r2SCAN gives a (10-11) slab of Y4PdAg2Ga (R-3m) (top layer Y, then Ag, Y and Ga) a work function Φ of 2.98 eV.
r2SCAN gives a (001) slab of TiP2 (Pnma) (top layer P, then P) a work function Φ of 5.45 eV.
r2SCAN predicts that a (011) slab of VIr2Al8 (Immm) (top layer Al, then Al and IrAl) has a work function Φ of 3.81 eV.
r2SCAN predicts that a (100) slab of half-Heusler MgNiSb (F-43m) (top layer Ni, then MgSb) has a work function Φ of 4.03 eV.
r2SCAN predicts that a (011) slab of orthorhombic PtSi (top layer Si, then Pt) has a work function Φ of 4.97 eV. Measurements on PtSi (Pnma) find a work function of 4.97 eV.
r2SCAN predicts that a (101) slab of Sc4TiN5 (I4/mmm) (top layer half a layer of Sc, then N, Sc, N and Ti) has a work function Φ of 2.57 eV.
r2SCAN predicts that the (100) surface of L12 Mg3In (Pm-3m) (ending in 2 Mg over MgIn) has a work function Φ of 3.83 eV.
r2SCAN gives a (10-10) slab of YPtIn (P-62m) (top layer Y, then Pt) a work function Φ of 3.52 eV.
r2SCAN predicts that a (110) slab of ordered Hg0.2Cd0.8O (I4/m) (top layer CdO, then CdO and CdO) has a work function Φ of 4.76 eV.
r2SCAN predicts that a (10-11) slab of Ti2CO (R3m) (top layer Ti, then C) has a work function Φ of 3.55 eV.
r2SCAN predicts that a (100) slab of IrAs3 (Im-3) (top layer half a layer of As, then As and Ir) has a work function Φ of 5.08 eV.
r2SCAN gives the (001) surface of Y3Au2In (P4/mmm) (ending in Y over Au) a work function Φ of 3.25 eV.